Computed values

At the ωB97M-V//ωB97X-D3(BJ) level, the gas-phase protolysis TaI5 + (CH3)3CNH2 → Ta((CH3)3CNH)I4 + HI (remark: this method missed its lab check on transition metals' reaction enthalpies) shows a Δ_rH(298 K) of -10.1 kJ mol⁻¹, a molar Gibbs energy change on reaction at 100 °C and a pressure of 1 bar of -1.8 kJ mol⁻¹, a molar Gibbs energy change on reaction at 200 °C and a pressure of 1 bar of 0.7 kJ mol⁻¹, a molar Gibbs energy change on reaction at 300 °C and a pressure of 1 bar of 3.1 kJ mol⁻¹ and a molar Gibbs energy change on reaction at 400 °C and a pressure of 1 bar of 5.4 kJ mol⁻¹. At the transition-state theory with Eckart tunneling on ωB97M-V//ωB97X-D3(BJ) level, the gas-phase reaction Al(CH3)2(OH) + H2O → Al(CH3)(OH)2 + CH4 (remark: this method missed its lab check on rates; overstated, as the saddle lies below the reactants) shows a log10 rate constant (cm3 molecule-1 s-1, 100 °C, high-P limit) of -13.2, a log10 rate constant (cm3 molecule-1 s-1, 200 °C, high-P limit) of -13.2, a log10 rate constant (cm3 molecule-1 s-1, 300 °C, high-P limit) of -13.2 and a log10 rate constant (cm3 molecule-1 s-1, 400 °C, high-P limit) of -13.2. According to r2SCAN on HSE06 geometries, the nitrogen–silicon complex (N_{O}–Si_{La}) in A-La2O3 (charge +3, spin 1/2, on the O site with 4 La at a mean 2.39 Å, about C1 symmetry, nucleus: O with 1 N at 1.36 Å and 4 La at 2.71 to 3.03 Å, 1.36 Å from the atom with the most spin) has an oxygen-17 quadrupole coupling constant (QCC) of -11.5 MHz and a spin density integrated over the atom's Voronoi cell of 0.275 electrons. At the DFT (r2SCAN) level, the molybdenum–silicon complex (Mo_{In}–Si_{In}) in bixbyite In2O3 (charge +2, C1 symmetry, local vibrational mode: the 2nd highest of 4 found about its light atoms) shows a fraction of the mode's kinetic energy localized on the defect's Si atom of 0.36, a highest single-atom kinetic energy fraction of the mode among 3 O neighbors at 1.70 Å from the defect Si atom of 0.29, a fraction of the mode's kinetic energy on an O atom 1.70 Å from the defect's Si (2nd largest fraction among 3 such atoms) of 0.15, a mode kinetic energy fraction on O at 1.70 Å from the defect Si atom (3rd highest value among 3 such neighbors) of 0.09 and a tilt of the defect Si atom's oscillation direction away from ⟨111⟩ of 27 °. At the r2SCAN on HSE06 geometries level, the tin–yttrium complex (Sn_{Hf}–Y_{Hf}) in monoclinic HfO2 (space group #14) (charge +1, spin 1, about C1 symmetry, nucleus: O with 3 Hf at 2.05 to 2.21 Å, 2.59 Å from the atom with the most spin) (remark: in a test radical the isotropic part was over 25% off the all-electron value) shows an a_iso(¹⁷O) of -10.8 MHz and an anisotropic ¹⁷O hyperfine coupling constant b (A∥ = a + 2b) of -9.76 MHz. At the r2SCAN+rVV10 level, GaMe3 adsorbed on GaN(0001), with three Cl for every four top Ga atoms (not dissociated, surface concentration 0.95E14 cm-2) (remark: partly dissociated, with a bond stretched by over 18%; the slab has an unscreened polarization field; at best metastable, as a reacted form is lower in r2SCAN+rVV10; a bond of the surface opens) shows a slab deformation energy of 1.96 eV, an adsorbate strain energy (distortion/interaction analysis) of 2.44 eV, an interaction energy of the deformed adsorbate and surface of -5.14 eV and a nonlocal correlation contribution to the adsorption energy (dispersion) of -0.40 eV. According to PBE0-D3(BJ)/SMD//B3LYP-D4 with no outer waters, the aqueous conversion of [Mn(SO4)(OH)(H2O)4]⁻ (distorted octahedral, sextet, ligand bound by 1 sulfuryl O) to [Mn(SO4)(OH)(H2O)3]⁻ (trigonal bipyramidal, sextet, ligand bound by 1 sulfuryl O) (balanced by liquid water; ligand, in any protonation state: sulfate) (remark: not checked against measurements) has a ΔG°(25 °C) of -9.0 kJ mol⁻¹. At the r2SCAN+rVV10 level, the reaction SiHCl* → SiH* + Cl* (decomposition of an adsorbed fragment; the group's Cl moves to a surface Ge atom that is two bonds from its site) bridging the two atoms of one dimer (Ge and Ge) on Ge-terminated Si(001)-2×1, otherwise clean (simulation box cross-sectional area: 2.36 nm2) (remark: its k-points omit Γ, so the gap may be too wide) shows a highest occupied level of the slab relative to the vacuum level before the reaction of -5.19 eV and a lowest unoccupied eigenvalue of the slab prior to the step (E_vac = 0) of -4.45 eV.